Computed values

Compound & Symmetry & System & Theory & Remark & Result \\
\hline
HfVCN & #160 & under uniaxial strain of +1.5% in the [1$\bar{1}$00] direction & r2SCAN & - & density of states within about 0.2 eV of the Fermi energy 0.453 states/eV per atom; average Fermi velocity 3.985 10⁵ m/s; E$_{strain}$ 3.265 meV per atom; uniaxial tensile stress (negative in compression) 6.674 GPa \\
In$_{4}$NSb$_{3}$ & #160 & at 4.5 gigapascals & r2SCAN & - & density of states within about 0.2 eV of the Fermi energy 0.154 states/eV per atom \\
Sn$_{2}$NiCu$_{4}$Ag & #6 & - & r2SCAN & - & density of states within about 0.2 eV of the Fermi energy 0.367 states/eV per atom \\
SnPAs$_{2}$ & #160 & - & rVV10 & - & density of states within about 0.2 eV of the Fermi energy 0.387 states/eV per atom; average Fermi velocity 5.673 10⁵ m/s; Voigt–Reuss–Hill shear modulus 11.86 GPa; VRH Young's modulus 32.06 GPa; elastic modulus C$_{11}$ 69.64 GPa; elastic modulus C$_{12}$ 33.33 GPa \\
SnGe2SeTe2 & P-3m1 & - & WC & - & density of states within about 0.2 eV of the Fermi energy 0.022 states/eV per atom \\
Fe$_{2}$YCaO$_{5}$ & #123 & - & PBEsol & - & density of states within about 0.2 eV of the Fermi energy 0.429 states/eV per atom; near-E$_{F}$ spin polarization -41.67 %; Voigt–Reuss–Hill shear modulus 64.02 GPa; VRH Young's modulus 165.0 GPa; elastic modulus C$_{11}$ 294.7 GPa; elastic modulus C$_{12}$ 152.4 GPa \\
Ag$_{2}$Co$_{4}$MoTi & #115 & - & HSE06 & - & density of states within about 0.2 eV of the Fermi energy 0.323 states/eV per atom \\
PtCoAs & #216 & same cell size and shape as CoNiAs & WC & - & density of states within about 0.2 eV of the Fermi energy 0.683 states/eV per atom; average Fermi velocity 3.187 10⁵ m/s; maximum local spin moment 0.000 μ_B \\
Ni$_{3}$Fe$_{2}$V & #123 & under biaxial strain of +2.4% in the (001) plane, other dimensions fixed & PBEsol & - & density of states within about 0.2 eV of the Fermi energy 0.814 states/eV per atom; near-E$_{F}$ spin polarization -17.57 %; maximum local spin moment 2.596 μ_B; half-trace of the in-plane stress tensor (compression negative) 9.599 GPa \\
ZnPd$_{3}$ & #44 & - & r2SCAN & - & density of states within about 0.2 eV of the Fermi energy 0.459 states/eV per atom; average Fermi velocity 5.886 10⁵ m/s \\
GaInHf$_{4}$ & #65 & - & rSCAN & - & density of states within about 0.2 eV of the Fermi energy 0.365 states/eV per atom \\
PtMnS$_{2}$ & #166 & - & PBEsol & - & density of states within about 0.2 eV of the Fermi energy 0.420 states/eV per atom; average Fermi velocity 4.175 10⁵ m/s; near-E$_{F}$ spin polarization 37.50 %; maximum local spin moment 1.860 μ_B; local orbital moment on the most magnetic species 0.017 μ_B \\
CrPbS$_{2}$ & #129 & - & r2SCAN & - & density of states within about 0.2 eV of the Fermi energy 0.119 states/eV per atom; near-E$_{F}$ spin polarization 42.43 %; maximum local spin moment 3.637 μ_B \\
TiZrTe$_{4}$ & #10 & under biaxial strain of +2.4% in the (100) plane, other dimensions fixed & LDA & doubtful: the average over energy may be far from the value at the Fermi level itself, and can even change the other way & density of states within about 0.2 eV of the Fermi energy 0.407 states/eV per atom \\
Ga$_{2}$PtLa & #65 & (010) in-plane biaxial strain of -4.5% & HSEsol & - & density of states within about 0.2 eV of the Fermi energy 0.373 states/eV per atom \\
AlB4P4Sb & Imm2 & - & optB88-vdW & - & density of states within about 0.2 eV of the Fermi energy 0.024 states/eV per atom \\